1. CuSeO₄ in Pnma, no. 62, substitutional nitrogen on the oxygen site (1-fold site), 1 in 32: HSE06 net spin moment of the cell 9 μB, largest spin moment on one atom 0.827 μB
2. layered NbLiO₂, substitutional nickel on the niobium site, 1 in 8: AM05+SOC (remark: doubtful: the moment doesn't fit the electron count, so bands are partly filled on this k-mesh) net spin moment of the cell 2.49 μB, largest spin moment on one atom 0.999 μB, largest orbital moment on one atom, in size 0.122 μB